Computed values

According to rev-vdW-DF2, cyclo[C(CH(CH2)2)CHCC(CH3)(O)CHCH]_ad → cyclo[C(CH(CH2)2)CCHC(CH3)(O)CCH]_ad + H_ad on the (10-15) surface of Ru (remark: not checked against measurements) has a ΔE of reaction with adsorbates at infinite separation of 0.04 eV.